## stibnite (Sb2S3), K interstitial (K_{i})
DFT-HSE06 results
distance between K and its nearest neighbor S in the +1 charge state: 2.87 Å